Task: estimate the HSE result for the complex formed by a substitutional Zn impurity and a substitutional Ge impurity in diamond cubic silicon (charge 0, spin 1, about Cs symmetry, nucleus: Si with 1 Zn at 2.33 Å and 3 Si at 2.34 Å, 3.98 Å from the atom with the most spin) (remark: the ground state is unsure; rough, as it's sensitive to the k-mesh; the isotropic part lacks core polarization).
Answer: isotropic ²⁹Si hyperfine parameter A<sub>iso</sub> 10.5 MHz and anisotropic ²⁹Si hyperfine constant b (A∥ = a + 2b) 0.67 MHz